First-principles data

We ran r²SCAN on beta-uranium disilicide in P6/mmm, #191 and found that its largest atomic magnetic moment is 2.14 μB, its saturation magnetic polarisation Js is 0.00 T, its abs(P(EF)) is 0.00 % and its magnetic energy difference ΔE = E_other − EFM (lowest-energy other order) is -59 meV per magnetic atom.

When rhombohedral ordered Ga₀.₅Al₀.₅P in R3m, #160 is calculated with r2SCAN+rVV10, the minimum site-exchange energy of two unlike atoms is 0.00 eV.